Task: estimate the r2SCAN meta-GGA result for TaSi₂C₃ [No. 156] (ε = +2% along [0001], all other strain components zero).
Answer: average nearest-neighbour interatomic distance 1.944 Å, shortest C nearest-neighbour distance 1.916 Å and longest C–X distance (X = first-shell neighbor) 2.201 Å